Task: estimate the r²SCAN result for In3As2 [P-3m1].
Answer: density 6.163 g/cm³, mean nearest-neighbour (NN) spacing 2.879 Å, unit-cell parameter a 4.688 Å, c-axis length 6.998 Å and mean distance between the arsenic site and the 7 closest atoms 2.981 Å

Q: What does PBEsol give for Pr2Cu2GeSn [P-6m2]?
A: The density is 7.753 g/cm³, the mean nearest-neighbour (NN) spacing is 2.717 Å, the unit-cell parameter a is 4.352 Å, the c-axis length is 7.837 Å and the mean distance between the praseodymium site and the 12 closest atoms is 3.187 Å.

Task: estimate the r²SCAN result for ScMgPd6 [P4/mmm].
Answer: density 9.504 g/cm³, mean nearest-neighbour (NN) spacing 2.790 Å, unit-cell parameter a 3.960 Å, c-axis length 7.885 Å and mean distance between the scandium site and the 12 closest atoms 2.801 Å

Q: What does r²SCAN give for Sr2HfSnO6 [No. 12]?
A: The density is 7.008 g/cm³, the mean nearest-neighbour (NN) spacing is 2.151 Å, the unit-cell parameter a is 9.943 Å, the b-axis lattice constant is 5.755 Å, the c-axis length is 5.781 Å and the cell angle beta (conventional cell) is 125.5 degrees.

Q: What does r²SCAN give for CaV2PdO8 [P-3]?
A: The density is 3.907 g/cm³, the mean nearest-neighbour (NN) spacing is 1.785 Å, the unit-cell parameter a is 5.321 Å, the c-axis length is 6.523 Å and the mean distance between the calcium site and the 12 closest atoms is 2.792 Å.

Q: What does r²SCAN give for In3Ga2P2Sb3 [No. 160]?
A: The density is 5.213 g/cm³, the mean nearest-neighbour (NN) spacing is 2.606 Å, the unit-cell parameter a is 4.330 Å, the c-axis length is 53.62 Å and the mean distance between the gallium site and the 4 closest atoms is 2.563 Å.

Q: What does HSE06 give for Cd2AsAt [No. 122]?
A: The density is 5.957 g/cm³, the mean nearest-neighbour (NN) spacing is 2.726 Å, the unit-cell parameter a is 6.607 Å, the c-axis length is 13.02 Å and the As–neighbour distance averaged over the 4 closest atoms is 2.572 Å.

Q: What does r²SCAN give for ordered Sn0.2Si0.8 [No. 119]?
A: The density is 3.374 g/cm³, the mean nearest-neighbour (NN) spacing is 2.422 Å, the unit-cell parameter a is 3.996 Å, the c-axis length is 28.49 Å and the mean distance between the tin site and the 4 closest atoms is 2.555 Å.

Task: estimate the PBEsol result for Ti2NiPtGe2 [No. 115].
Answer: density 8.580 g/cm³, mean nearest-neighbour (NN) spacing 2.463 Å, Pt–neighbour distance averaged over the 8 closest atoms 2.547 Å and Ni–neighbour distance averaged over the 8 closest atoms 2.447 Å

Task: estimate the HSE06 result for Cd4HgZnTe6 [No. 156].
Answer: density 5.975 g/cm³, mean nearest-neighbour (NN) spacing 2.796 Å, unit-cell parameter a 4.584 Å, c-axis length 22.62 Å and mean distance between the tellurium site and the 4 closest atoms 2.815 Å

Q: What does r²SCAN give for SrCaSn2Te2S2 [No. 10]?
A: The density is 4.697 g/cm³, the mean nearest-neighbour (NN) spacing is 3.082 Å, the unit-cell parameter a is 7.587 Å, the b-axis lattice constant is 4.406 Å, the c-axis length is 7.634 Å and the cell angle beta (conventional cell) is 108.6 degrees.

Q: What does HSE06 give for K3Cl2Br [No. 164]?
A: The density is 2.208 g/cm³, the mean nearest-neighbour (NN) spacing is 3.210 Å, the unit-cell parameter a is 4.562 Å, the c-axis length is 11.19 Å and the mean distance between the potassium site and the 6 closest atoms is 3.227 Å.

Task: estimate the r²SCAN result for SnPbSi2O8 [C2/m].
Answer: density 6.853 g/cm³, mean nearest-neighbour (NN) spacing 1.843 Å, unit-cell parameter a 9.075 Å, b-axis lattice constant 5.986 Å, c-axis length 4.553 Å and cell angle beta (conventional cell) 91.69 degrees

Task: estimate the r²SCAN result for silver thiophosphate (Ag3PS4) [No. 121].
Answer: density 4.617 g/cm³, mean nearest-neighbour (NN) spacing 2.248 Å, unit-cell parameter a 5.667 Å, c-axis length 10.81 Å and mean distance between the phosphorus site and the 4 closest atoms 2.063 Å

Task: estimate the r²SCAN result for CsRb2AuC4N4 [Cc].
Answer: density 3.577 g/cm³, mean nearest-neighbour (NN) spacing 1.721 Å, unit-cell parameter a 13.92 Å, b-axis lattice constant 10.46 Å, c-axis length 8.376 Å and cell angle beta (conventional cell) 113.0 degrees

Measurements on HfCl4 (P2/c) find a density of 3.9 g/cm³.
Q: What does r²SCAN give for hafnium tetrachloride (HfCl4) [No. 141]?
A: The density is 4.702 g/cm³, the mean nearest-neighbour (NN) spacing is 2.466 Å, the unit-cell parameter a is 7.827 Å, the c-axis length is 7.385 Å and the Hf–neighbour distance averaged over the 8 closest atoms is 2.639 Å.